Calculated properties

With r2SCAN, we obtain for Cu3InSe4Sr (space group Ama2) a calculated band gap of 0.7 eV.
Calculations on C5H10N2O6 (space group P21) (pressure: 8 GPa) with r2SCAN+D3(BJ) yield a longest distance from O to its first shell of neighbours of 1.267 Å and a change in volume of -20.15 %.